Calculated properties

InGaZnO4 (amorphous, low density, 4.75 g/cm³), H atom (neighbours Ga at 1.63 Å (which has 3 O), In at 2.15 Å (4 O); nearest O at 2.79 and 2.80 Å) at an O vacancy holding one H (charge +1; as H on metal; the missing O was bonded to 2 In and 1 Ga; nearest metals Ga at 1.8 Å, In at 2.3 Å, In at 2.7 Å, Zn at 3.2 Å and In at 3.5 Å)
functional: HSE06 on r2SCAN geometries
remark: such values missed their lab check, which had only other elements; a learned potential made the glass
²H quadrupole coupling constant C_Q: 0.067 MHz
electric field gradient asymmetry parameter: 0.24